Calculated properties

Compound & Space group & Case & Functional & Ionization energy [eV] \\
\hline
monoclinic ScNbO$_4$ & C2/m, monoclinic & (110) surface plane, 11.1 Å thick film & MS-B86bl & 6.84 \\
Cd3SSeTe & Imm2 & (100) surface, 4.4 Å film & r2SCAN & 5.60 \\